Computed values

compound & space group & case & method & remark & result \\
\hline
nickel silicide (Ni$_{2}$Si) & #62 & Cr atom occupying a Ni lattice site (Cr$_{Ni}$), lowest-energy inequivalent site & RPBE on r2SCAN geometries & not checked against measurements & solution energy of Cr relative to bulk Cr and bulk Ni 0.89 eV \\
molybdenum silicide (Mo$_{3}$Si) & #223 & Li in an interstitial position (Li$_{i}$) & optB86b-vdW on r2SCAN geometries & not checked against measurements & dissolution energy of Li, referenced to bulk Li 5.02 eV \\
Ni$_{3}$Al intermetallic & #221 & He trapped at a vacancy of Al, 12 Ni neighboring He, counting the cost of forming the Al vacancy, chemical potentials from gas-phase He and elemental Al & PBEsol on rescaled r2SCAN geometries & not checked against measurements; run without spin, though r2SCAN would give the crystal moments & heat of solution without zero-point correction 5.53 eV; solution energy with zero-point vibrational energy (ZPVE) evaluated at the r2SCAN level 5.61 eV \\
tungsten silicide (WSi$_{2}$) & #139 & K atom occupying a W lattice site (K$_{W}$) & optB86b-vdW on r2SCAN geometries & not checked against measurements; may not be converged with the cell's size & solution energy of K relative to bulk K and bulk W 7.31 eV \\